Computed values

Within r2SCAN, a Zn atom (bonded to 6 O; to 5 O without the defect; 3.98 Å from the defect) at interstitial H (charge -1; as H on metal; nearest metals Zn at 1.7 Å, Zn at 1.8 Å, In at 2.2 Å, Zn at 2.5 Å and In at 3.2 Å) in InGaZnO4 (amorphous) (remark: such values missed their lab check; a learned potential made the glass; usually not the lowest form at this charge) is found to have a ⁶⁷Zn quadrupolar coupling constant C_Q of 9.4 MHz and a quadrupole asymmetry parameter η of 0.56.